DFT results

## (001)-oriented polar orthorhombic HfO2 (space group Pca2_1) between short-circuited titanium-terminated TiN(111) electrodes, 4 cation layers thick, rock-salt TiN strained to match the film, abrupt interfaces, single domain, polarization referenced to cubic fluorite, layers numbered from the interface the polarization points away from
r2SCAN+rVV10 results
remark: not checked against measurements
plane-resolved DOS at E = E_F in cation plane no. 1: 0.22 per eV per cation
plane-resolved DOS at E = E_F in cation plane no. 2: 0.012 per eV per cation
plane-resolved DOS at E = E_F in cation plane no. 3: 0.021 per eV per cation
plane-resolved DOS at E = E_F in cation plane no. 4: 0.29 per eV per cation